First-principles data

| Compound | Space group | Case | Functional | Remark | Result |
|---|---|---|---|---|---|
| 4H-SiC(0001), with one OH on each top Si atom | - | reaction O-H* + SiH3(NiPr2) → O-SiH3* + HNiPr2 (first ligand exchange), 0.98 nm² cell | ωB97M-V//r2SCAN+rVV10 with a CCSD(T) cluster correction | r2SCAN+rVV10 missed its lab check on barriers; a higher saddle may lie on the way; a lower path may exist; on the hexagonally stacked one of this polytype's two terraces; the by-product is still bonded | reverse barrier (from the adsorbed products) 0.46 eV |
| a free-standing (211) film of 5 cation layers cut from antipolar orthorhombic (Pbca) HfO2 | - | indexed on a 10.0 × 5.2 × 5.0 Å cell, with 3 HF taken up on each face per 89 Å² cell | r2SCAN+rVV10 | not checked against measurements | mean bond length in cation layer 1 (counted from the surface, mean of both faces) 2.117 Å; mean bond length in cation layer 2 (counted from the surface, mean of both faces) 2.132 Å; mean bond length in cation layer 3 (counted from the surface, mean of both faces) 2.132 Å |
| Hf1 O4 Si1 | #141 | Zn_Hf defect, charge -1, spin 1/2, about Cs symmetry, nucleus: O with 1 Si at 1.62 Å, 1 Hf at 2.16 Å and 1 Zn at 2.16 Å, 2.59 Å from the atom with the most spin | r2SCAN on HSE06 geometries | this charge is never the stable one; in a test radical the isotropic part was over 25% off the all-electron value | isotropic ¹⁷O hyperfine coupling a -7.41 MHz; axial ¹⁷O hyperfine coupling b (A∥ = a + 2b) -3.81 MHz |
| reaction HOCl + GeH2(OH)(GeH3) → HCl + GeH2(OH)(OGeH3) in aqueous solution | - | 1 M undissociated species in pure water, implicit solvent only | PBE0-D3(BJ)/SMD//B3LYP-D4 | checked against only a few measurements | Gibbs energy of reaction at 25 °C -270.7 kJ/mol |
| Ge4 S1 Se3 | #2 | Mo_Ge defect, ordered alloy, Wyckoff position 2i with 1 S and 2 Se neighbors at an average distance of 2.53 Å | DD-RSH-CAM | - | distance from the Mo atom to its nearest neighbour, S (charge +1) 2.43 Å; displacement of the Mo atom from the lattice site (charge +1) 0.74 Å; distance from the Mo atom to its nearest neighbour, S (charge 0) 2.46 Å; displacement of the Mo atom from the lattice site (charge 0) 0.82 Å; distance from the Mo atom to its nearest neighbour, S (charge -1) 2.47 Å; displacement of the Mo atom from the lattice site (charge -1) 0.88 Å |
| amorphous Ga-Zn oxide (Ga:Zn = 1:2) | - | O atom (bonded to 2 Ga and 1 Zn; to 2 Ga and 2 Zn without the defect; 3.10 Å from the defect) at interstitial H (charge -1; as a hydroxyl; nearest metals Ga at 2.5 Å, Zn at 2.6 Å, Zn at 2.7 Å, Zn at 2.8 Å and Ga at 2.8 Å) | HSE06 on r2SCAN geometries | such values missed their lab check; a learned potential made the glass; metals trap two of the electrons, and in HSE06 such forms are almost never as stable as charge +1; the sign means little, as η is near 1 | quadrupole coupling C_Q of ¹⁷O -3.51 MHz |
| a single Bi adatom on Re(0001) | - | - | transition-state theory on PBEsol with r2SCAN+rVV10's prefactor | the same calculation in r2SCAN+rVV10 missed its lab check on barriers | rate per path of hopping in the easiest direction (25 °C) 1.7e+10 s⁻¹; rate per path of hopping in the easiest direction (100 °C) 3.8e+10 s⁻¹ |
| wurtzite BeO with 33.3% Zn on the cation sublattice | - | zero stress, single Be32Zn16O48 SQS, homogeneous polarization switching via the nonpolar h-BN-like phase | DFT-PBEsol | the same calculation in r2SCAN+rVV10 missed its lab check; real films switch at far lower fields | intrinsic coercive field from the path's steepest slope (forward) 36.3 MV/cm; intrinsic coercive field from the path's steepest slope (backward) 37.0 MV/cm |
| Hf1 O4 Zr1 | #7 | W_Hf defect, polar orthorhombic phase, Hf and Zr in alternate (001) planes, charge 0, spin 1, about C1 symmetry, nucleus: Hf with 7 O at 2.03 to 2.26 Å, 3.5 Å from the atom with the most spin | hybrid DFT (HSE06) | hardly checked against measurements for such a metal; the isotropic part lacks core polarization | principal ¹⁷⁷Hf hyperfine value (smallest in size) 6.31 MHz; principal ¹⁷⁷Hf hyperfine value (middle in size) 6.71 MHz; principal ¹⁷⁷Hf hyperfine value (largest in size) 7.47 MHz |
| excess Bi atom in non-crystalline Ru50Ta50 | - | relaxation started from the biggest holes in the network, averaged over sites | PBEsol on r2SCAN geometries | the same calculation in r2SCAN missed its lab check; a learned potential made the glass; some hops don't start from their lowest state; single hops understate the barrier to diffusion | barrier of the easiest single hop 1.00 eV |
| Ga1 In1 O4 Zn1 | #160 | Nb_Ga defect, single-mode RTA at T = 300 K, ordered approximant, net defect charge +2 e, 1×10²⁶ defects/m³, e-ph scattering omitted | r2SCAN + T-matrix and Boltzmann transport | this method missed its lab check on dopants that give free carriers; the defect's scattering is probably a little low; the real, disordered material conducts heat much less well | phonon mean free path (below which 50% of the heat is carried) 200 nm |
| amorphous oxide with a metal composition of In:Ga:Zn = 1:1:2 | - | Ga atom (bonded to 5 O; to 4 O without the defect; 3.44 Å from the defect) at an O vacancy (charge +2; the missing O was bonded to 4 Zn; nearest metals Zn at 1.9 Å, Zn at 2.2 Å, Zn at 2.4 Å, Zn at 2.7 Å and Zn at 2.9 Å) | DFT (r2SCAN) | such values missed their lab check; a learned potential made the glass | quadrupole coupling C_Q of ⁷¹Ga -15.8 MHz; field-gradient asymmetry η 0.76 |